formula; space group; system; functional; remark; formation energy [eV per atom]
Bi5SbS2Te7; Cm; sheet, 1 layer; vdW-DF2; doubtful: it includes the strain energy of another functional's geometry; -0.10
Hf5CN4; I4/mmm; -; LDA; doubtful: it includes the strain energy of another functional's geometry; -2.16
ZrTi2PdNi3P4; Pm; -; r²SCAN; -; -0.99
Ag2Ge4As3P3; P1; -; GGA-PBEsol; -; 0.04
ZnGa2Se3Te; C2; -; GGA-PBEsol; -; -0.53
Sc4SbBi3; P2/c; -; GGA-PBEsol; -; -0.80
LaGaAl2O6; P-1; -; WC; doubtful: it includes the strain energy of another functional's geometry; -2.82
HfFe4Ge2; P42/mnm; -; HSE; doubtful: it includes the strain energy of another functional's geometry; -0.18